Simulation summary

formula; symmetry; case; functional; remark; result; measured
TiWRuCo₃; R3m; -; MACE-MPA-0 (machine-learned potential); without LO-TO splitting; top optical phonon 356 cm-1; -
MnAg5Al; P4/mmm; -; LDA (VWN); -; net moment 0.00 μB/atom; -
BaSrPbF₆; Imm2; -; HSE06; -; theoretical smallest direct gap 6.780 eV; -
BaCa₂CuSi₂O₈; P3̄m1; -; MACE-MPA-0 (machine-learned potential); -; volume 12.9 Å³/atom; -
Fe₄Pt; I4/m; magnetic configuration: parallel; PBEsol; -; "lattice constant a 6.521 Å; lattice constant c 2.848 Å; density 11.48 g/cm³; mean distance to the nearest neighbour 2.476 Å"; -
Ta₅Cr₄Co; P4/mmm; -; OFR2; -; density of states within about 0.2 eV of the Fermi level 0.770 states/eV per atom; -
Ti3Ru2Ir; I4/mmm; +2.4% biaxial strain in the (001) plane, other dimensions held; optPBE-vdW; -; density of states within about 0.4 eV of the Fermi level 1.027 states/eV per atom; -
GeSe; P6₃/mmc; at 2 GPa; HSE06; -; theoretical band gap 0.00 eV; GeSe (orthorhombic, Pnma) at ambient pressure: band gap 1.16 eV
CsZnP; P6̄m2; -; vdW-DF2; -; mean electron mass 0.08 m_e; -
HfZrCdC; Amm2; under +2.25% shear between [100] and [010]; vdW-DF-cx; -; density of states within about 0.2 eV of the Fermi level 0.372 states/eV per atom; -
Ru₂CuAl; P4/mmm; -; PBEsol; -; "elastic constant C33 306.9 GPa; elastic constant C44 173.4 GPa; Poisson's ratio (Hill average) 0.295; longitudinal speed of sound in a polycrystal 6.322 km/s; transverse speed of sound in a polycrystal 3.406 km/s; elastic Debye temperature 484.4 K"; -
Re₃MoO₁₂; Pmmm; -; r2SCAN; doubtful: two programs disagree under PBEsol; energy of formation -1.77 eV/atom; -
W₂TiO₆; P6̄m2; -; r2SCAN+rVV10; -; "density 8.149 g/cm³; mean distance to the nearest neighbour 2.017 Å; lattice constant a 2.825 Å; lattice constant c 15.08 Å; mean distance from the O site to its 3 nearest neighbours 2.017 Å"; -
LaLuNi4Ga2; P-6m2; -; mBEEF; -; energy of formation -0.59 eV/atom; -
Zr₂ZnAl; Pmmm; -; r2SCAN; -; volume 18.8 Å³/atom; -
InSc2CSn; P4/mmm; -; LAK; -; density of states within about 0.2 eV of the Fermi level 0.365 states/eV per atom; -
Ba₂NbIrO₆; Fm3̄m; -; DD-r2SCANH; -; theoretical smallest direct gap 2.848 eV; -
RbCdCl₂Br; P4/mmm; uniaxial [001] strain of +2%; HSE06+BSE; -; refractive index at 589 nm with excitons 2.029; -
HfZrMo4O16; C2; +0.5% biaxial strain in the (001) plane; vdW-DF2; doubtful; hole mass (harmonic mean over directions) 2.120 m_e; -
NbNi₂Zn₃; P4/mmm; -; PBEsol; -; lowest optical phonon at the zone centre (negative if imaginary) 114.6 cm⁻¹; -
tetragonal tungsten bronze K₀.₆Li₀.₄NbO₃; P4/mbm; -1.5% isotropic strain within the (110) plane; PBEsol; -; volume 12.4 Å³/atom; -
Mg₃STe₂; Imm2; -; N12-SX; -; theoretical smallest direct gap 3.188 eV; -
C20H14MnS10; P-1; -; PBEsol+DMFT; -; "largest lasting moment of a d shell in the paramagnet 4.056 μB; largest instantaneous moment of a d shell 4.159 μB"; -
NbRu₂Al; P4/mmm; -; rSCAN; doubtful: it includes the strain energy of another functional's geometry; energy of formation -0.64 eV/atom; -
MgSn₃PbSe₅; Cm; uniaxial [001] strain of +0.5%; HSE06; -; theoretical band gap 0.41 eV; -
VCo₆Ge₆; P6/mmm; -; PBEsol; -; "density of states within about 0.4 eV of the Fermi level 0.849 states/eV per atom; spin polarisation near the Fermi level 4.43 %; largest spin moment on one atom 0.789 μB"; -
Fe₇InN₂; P4/mmm; -; SCAN; -; "density of states within about 0.2 eV of the Fermi level 0.622 states/eV per atom; spin polarisation near the Fermi level -70.01 %; largest spin moment on one atom 2.969 μB"; -
UGa; Cmmm; unrelaxed symmetry: Cmcm; LDA; doubtful; energy of formation 0.11 eV/atom; -
Sr₂CoAl; R3m; -; PBEsol; -; volume 30.6 Å³/atom; -
Li₂RaGeSe₄; I4̄2m; uniaxial [100] strain of -2.4%; DD-r2SCANH; -; theoretical band gap 2.94 eV; -
BaGe₃Te₄; Pm; +1.5% isotropic strain within the (100) plane; LDA; -; mean electron mass 0.33 m_e; -
Nb₃Mn₅Co₃Zn; P3m1; uniaxial [0001] strain of +1.5%; PBEsol; -; volume 12.3 Å³/atom; -